Computed values

A neutral Ge monovacancy (site 3 of 3) in orthorhombic ScGe3 [#63] (32-atom cell, Sc-rich) was studied in DFT-LDA (remark: doubtful: it includes the strain energy of another functional's geometry), where its ΔEf equals 0.94 eV.
Within hybrid DFT (HSE06), the (110) cubic CsLiSeO4 surface [#216] (11.5 Å film) is found to have an E_vac − E_VBM of 7.46 eV.
A neutral N vacancy in Ti3NbN [Pm-3m] (35-atom cell) was studied in DFT (r2SCAN), where its DOS within ~0.4 eV of EF equals 0.721 states/eV per atom.
Within PET-MAD-S 1.6 (machine-learned potential), Cd3Zn2Te3Se2 [Cm] is found to have a bulk elastic modulus of 44 GPa.
A neutral N monovacancy (next to 2 Hf and 4 Ti) in monoclinic HfTi4MoN6 [#12] (36-atom cell) was studied in BEEF-vdW, where its DOS within ~0.4 eV of EF equals 0.437 states/eV per atom.
the (110) orthorhombic MnFe3Co surface [#44] (4.0 Å film) was studied in DFT (r2SCAN) (remark: doubtful: it includes the strain energy of another functional's geometry), where its surface energy σ equals 1.97 J m⁻².
Within r2SCAN+rVV10, the (001) orthorhombic Ni2SnAs surface [#59] (19.5 Å film) is found to have a surface energy σ of 1.36 J m⁻².
Within PET-MAD-S 1.6 (machine-learned potential), Nb4Mo8Ir3Rh [Cm] is found to have a vt (polycrystal) of 2.631 km s⁻¹ and a θD from the mean sound velocity of 349.0 K.
Within MACE-MPA-0+D3(BJ) (machine-learned potential), Zn substituting for Ga (site 1 of 2) in triclinic MnGa2S3Te [#1] (1 in 10) is found to have an energy of substitution of 0.23 eV.
Within hybrid DFT (HSE06), Mn substituting for Ge in beta-Ge3N4 [#176] (1 in 18) is found to have an energy of substitution of 1.81 eV.
Bi substituting for Sb in cubic AuInSb [#216] (1 in 8) was studied in DFT (r2SCAN), where its cell length a equals 6.733 Å, its average distance from the dopant site to its 4 nearest neighbors equals 2.980 Å and its change in average atomic volume equals 0.640 %.
rhombohedral Ru3PtGa4 [#166] was studied in DFT (r2SCAN), where its DOS within ~0.4 eV of EF equals 0.328 states/eV per atom.